DFT results

HSE06 hybrid DFT gives an N vacancy with added 2 H near the interface of Si3N4 on the polar faces of Al0.25Ga0.75N (1.2 Å into the amorphous Si3N4 from interface 1, the metal face, (0001), of Al0.25Ga0.75N against Si3N4) (remark: one site in one model; not checked against measurements) a binding energy (positive if bound) relative to 2 separate atoms of interstitial H 5.7 Å into the amorphous Si3N4 (Fermi level at mid-gap of Al0.25Ga0.75N) of 0.34 eV.